DFT (r2SCAN) gives 2H-CuGaO$_2$ (+2% biaxial strain in the (0001) plane, other dimensions held) a frequency of the lowest Γ-point optical mode (negative values denote imaginary frequencies) of 55.23 cm^-1, an average ε$_∞$ of 5.396 and an orientationally averaged refractive index in the long-wavelength limit of 2.323.
PET-MAD-S 1.6 (machine-learned potential) gives HfSi$_5$N$_8$ in I$\bar{4}$ a frequency of the lowest Γ-point optical mode (negative values denote imaginary frequencies) of 99.54 cm^-1.
DFT (PBE) gives Zn$_2$SSe in P3m1 a frequency of the lowest Γ-point optical mode (negative values denote imaginary frequencies) of 60.79 cm^-1, an average ε$_∞$ of 6.506 and an orientationally averaged refractive index in the long-wavelength limit of 2.551.
SevenNet-l3i5 (machine-learned potential) predicts that Fe3Pt2 in P4/mmm has a frequency of the lowest Γ-point optical mode (negative values denote imaginary frequencies) of 24.18 cm^-1.
MACE-MPA-0+D3(BJ) (machine-learned potential) gives Sb2SSeTe in R3m (+1.5% biaxial strain in the (0001) plane) a frequency of the lowest Γ-point optical mode (negative values denote imaginary frequencies) of 57.61 cm^-1.
DFT-LDA predicts that an atomically thin sheet of PbZnSe$_2$ (+4.5% biaxial strain in its plane) has a frequency of the lowest Γ-point optical mode (negative values denote imaginary frequencies) of 23.02 cm^-1.
DFT-LDA gives As$_3$Sb in Pm a frequency of the lowest Γ-point optical mode (negative values denote imaginary frequencies) of 65.38 cm^-1.
PET-MAD-S 1.6 (machine-learned potential) gives A15 Ti$_3$Ir (-0.8% uniaxial strain along [111]) a frequency of the lowest Γ-point optical mode (negative values denote imaginary frequencies) of 120.7 cm^-1.
MACE-MPA-0 (machine-learned potential) predicts that VO2 in P42/mnm (on the lattice of SnO2) has a frequency of the lowest Γ-point optical mode (negative values denote imaginary frequencies) of -261.9 cm^-1.
PBE+D4 predicts that GaBNAs in P3m1 (on the lattice of GaBNP) has a frequency of the lowest Γ-point optical mode (negative values denote imaginary frequencies) of 123.6 cm^-1.
DFT (PBEsol) predicts that ZrN in P63/mmc (+1% uniaxial strain along [0001], other dimensions held) has a frequency of the lowest Γ-point optical mode (negative values denote imaginary frequencies) of 174.9 cm^-1.
DFT (r2SCAN) predicts that Ga$_3$As$_2$Bi in I$\bar{4}$m2 has a frequency of the lowest Γ-point optical mode (negative values denote imaginary frequencies) of 45.91 cm^-1.
PET-OMat-S (machine-learned potential) predicts that InGa$_3$N$_2$As$_2$ in Amm2 has a frequency of the lowest Γ-point optical mode (negative values denote imaginary frequencies) of 63.01 cm^-1.
RPBE gives Ta$_2$O$_5$ in Cmmm a frequency of the lowest Γ-point optical mode (negative values denote imaginary frequencies) of -86.96 cm^-1.
Stillinger-Weber (force field) gives hexagonal CdS a frequency of the lowest Γ-point optical mode (negative values denote imaginary frequencies) of 96.48 cm^-1.
DFT (PBE) predicts that NiO in P4$_2$/mmc (+2% uniaxial strain along [100], other dimensions held) has a frequency of the lowest Γ-point optical mode (negative values denote imaginary frequencies) of 204.6 cm^-1.